DFT results

- Mg8Pd2In (space group C2/m): DFT (r2SCAN) number of 4d electrons per palladium atom in filled states 9.7, Pd 4d-band center vs. E$_{F}$ (occupied states) -3.33 eV, number of 5s electrons per indium atom in filled states 1.7, In 5s-band center vs. E$_{F}$ (occupied states) -5.78 eV, number of 5p electrons per indium atom in filled states 3.8, In 5p-band center vs. E$_{F}$ (occupied states) -2.43 eV
- Cu3(PO4)F3 (space group R3): r2SCAN+U number of 2p electrons per fluorine atom in filled states 5.7, occupied F 2p band center relative to the valence band maximum -3.15 eV
- VSb$_{4}$O$_{12}$ (space group P1): r2SCAN+U number of 2p electrons per oxygen atom in filled states 5.0, occupied O 2p band center relative to the valence band maximum -3.04 eV
- Hf$_{2}$Zr$_{4}$Al$_{3}$N$_{3}$ (space group C2/c): DFT (r2SCAN) number of 5d electrons per hafnium atom in filled states 2.7, Hf 5d-band center vs. E$_{F}$ (occupied states) -2.93 eV, number of 4d electrons per zirconium atom in filled states 2.8, Zr 4d-band center vs. E$_{F}$ (occupied states) -2.68 eV, number of 3p electrons per aluminum atom in filled states 2.2, Al 3p-band center vs. E$_{F}$ (occupied states) -2.54 eV
- Rb$_{2}$AgCuBr$_{4}$Cl$_{2}$ (space group I4/mmm): r2SCAN+U+rVV10 number of 4p electrons per bromine atom in filled states 5.5, Br 4p-band center vs. E$_{F}$ (occupied states) -2.19 eV, number of 3p electrons per chlorine atom in filled states 5.6, Cl 3p-band center vs. E$_{F}$ (occupied states) -2.35 eV
- CaRhO3 (space group P6322): DFT (r2SCAN) number of 4d electrons per rhodium atom in filled states 7.0, Rh 4d-band center vs. E$_{F}$ (occupied states) -3.70 eV, number of 2p electrons per oxygen atom in filled states 5.0, O 2p-band center vs. E$_{F}$ (occupied states) -3.58 eV
- C$_{16}$H$_{22}$Br$_{6}$F$_{2}$N$_{2}$Sn (space group P$\bar{1}$): r2SCAN+rVV10 number of 5p electrons per tin atom in filled states 1.3, occupied Sn 5p band center relative to the valence band maximum -2.93 eV, number of 2p electrons per carbon atom in filled states 2.9, occupied C 2p band center relative to the valence band maximum -4.59 eV, number of 4p electrons per bromine atom in filled states 5.4, occupied Br 4p band center relative to the valence band maximum -1.08 eV
- Ca$_{2}$Al (space group Pnma): DFT (r2SCAN) number of 3p electrons per aluminum atom in filled states 3.4, Al 3p-band center vs. E$_{F}$ (occupied states) -0.97 eV
- Cs$_{4}$HClF$_{2}$ (space group P2/m): r2SCAN+rVV10 number of 5p electrons per cesium atom in filled states 5.9, occupied Cs 5p band center relative to the valence band maximum -8.09 eV, number of 1s electrons per hydrogen atom in filled states 1.6, occupied H 1s band center relative to the valence band maximum -0.11 eV, number of 3p electrons per chlorine atom in filled states 5.8, occupied Cl 3p band center relative to the valence band maximum -2.63 eV
- Hf$_{2}$As$_{2}$TeS (space group Imm2): DFT (r2SCAN) number of 5d electrons per hafnium atom in filled states 3.0, number of 4s electrons per arsenic atom in filled states 1.6, As 4s-band center vs. E$_{F}$ (occupied states) -10.90 eV, number of 4p electrons per arsenic atom in filled states 3.5, As 4p-band center vs. E$_{F}$ (occupied states) -3.05 eV, number of 5s electrons per tellurium atom in filled states 1.7
- Cs$_{6}$HF$_{5}$ (space group C2/m): r2SCAN+rVV10 number of 5p electrons per cesium atom in filled states 5.9, occupied Cs 5p band center relative to the valence band maximum -7.80 eV, number of 1s electrons per hydrogen atom in filled states 1.6, occupied H 1s band center relative to the valence band maximum -0.04 eV, number of 2p electrons per fluorine atom in filled states 5.8, occupied F 2p band center relative to the valence band maximum -2.94 eV
- Tb$_{8}$CrTe$_{13}$Cl (space group Cmc2$_{1}$): r2SCAN+rVV10 number of 5d electrons per terbium atom in filled states 2.0, number of 3d electrons per chromium atom in filled states 4.8, Cr 3d-band center vs. E$_{F}$ (occupied states) -2.20 eV, number of 5s electrons per tellurium atom in filled states 1.7, Te 5s-band center vs. E$_{F}$ (occupied states) -11.15 eV, number of 5p electrons per tellurium atom in filled states 4.5